Q: What does r2SCAN+rVV10 give for USmBa2S6 (P21/c) (remark: 4f levels left out)?
A: The formation enthalpy with spin-orbit coupling is -2.226 eV atom⁻¹.

Q: What does r2SCAN with HSE06 band edges give for a vacancy on the O sublattice (VO) in 1:2 ordered perovskite Nb2MgBa3O9 (6i, frac. coords. 0.17 0.83 0.67, growth conditions minimizing the defect's E_form) (remark: further charges may be stable)?
A: The defect formation enthalpy with the Fermi energy at midgap is -2.08 eV.